Simulation summary

formula	symmetry	system	theory	avg. NN distance rNN [Å]	distance between the top and bottom atomic planes of the slab [Å]	shortest interatomic distance [Å]
Ta2Mo3(101) surface	P4/mmm	12.5 Å thick	r2SCAN meta-GGA	2.678	11.64	2.477
stannite Cu2HgGeTe4(100) surface	I-42m	6.1 Å thick	r2SCAN meta-GGA	2.518	6.316	2.472